Crystal, Symmetry, Case, Theory, Result
TiTa₂Ru₄Al, P4/mmm, "(110)-oriented surface, film thickness 8.7 Å", DFT (r2SCAN), density of states within about 0.2 eV of the Fermi level 0.511 states/eV per atom
hexagonal MnCoGe, P63/mmc, "Ga substituting for Co, 1 in 12", DFT (r2SCAN), lattice constant a 4.090 Å; lattice constant c 5.372 Å; mean distance from the doped site to its 11 nearest neighbours 2.685 Å; change in volume per atom 1.842 %
NbNiSn, F-43m, "(110) surface, 6.3 Å film", DFT (PBEsol), surface energy 1.7 J/m²
ordered In₀.₂₅Ga₀.₇₅P₀.₅As₀.₅, Cm, "(010)-oriented surface, film thickness 6.0 Å", DFT (r2SCAN), mean distance to the nearest neighbour 2.386 Å; distance between the film's outermost nuclei 4.508 Å; shortest distance between two atoms 2.315 Å